Simulation summary

[DFT (PBEsol)] COTi2(10-10) surface in R-3m, film 3.5 angstroms in thickness: surface energy per unit area = 2.62 J/m2
[PET-OMAD-S (machine-learned potential)] 2H-AlP(10-10) surface, film 13.4 angstroms in thickness: surface energy per unit area = 0.90 J/m2
[r2SCAN+rVV10] MoSi6W2(0 0 1) surface in C222, film 13.2 angstroms in thickness (remark: doubtful: it includes the strain energy of another functional's geometry): surface energy per unit area = 2.38 J/m2
[DFT (PBEsol)] AsBaCdF(1 0 0) surface in P4/nmm, film 6.6 angstroms in thickness: surface energy per unit area = 0.70 J/m2
[MACE-MPA-0 (machine-learned potential)] Nb2O5 in Pmmn, (010) surface, 12.9 Å film: surface energy per unit area = 0.69 J/m2
[PET-MAD-S 1.6 (machine-learned potential)] MoB in I41/amd, (110) surface, 4.4 Å film: surface energy per unit area = 2.79 J/m2
[DFT-LDA] AgCoO2(11-20) surface in R-3m, film 4.3 angstroms in thickness (remark: doubtful: it includes the strain energy of another functional's geometry): surface energy per unit area = 1.85 J/m2
[SevenNet-l3i5 (machine-learned potential)] CuNi3(1 0 0) surface in I4/mmm, film 5.3 angstroms in thickness: surface energy per unit area = 1.83 J/m2
[MACE-MPA-0+D3(BJ) (machine-learned potential)] O2Ti(11-20) surface in P6_222, film 9.5 angstroms in thickness: surface energy per unit area = 0.72 J/m2; vs experiment: O2Ti (rutile, P42/mnm): mean surface energy = 2.2 J/m² (anhydrous surface)
[DFT (PBE)] Cu3Sc(1 0 0) surface in I4/mmm, film 5.9 angstroms in thickness: surface energy per unit area = 1.32 J/m2
[optB88-vdW] ThCr2Si2-type BaP2Zn2(1 0 1) surface, film 7.6 angstroms in thickness (remark: doubtful: it includes the strain energy of another functional's geometry): surface energy per unit area = 0.79 J/m2
[PET-MAD-S 1.6 (machine-learned potential)] CMoNTa(11-20) surface in P-6m2, film 5.8 angstroms in thickness: surface energy per unit area = 2.61 J/m2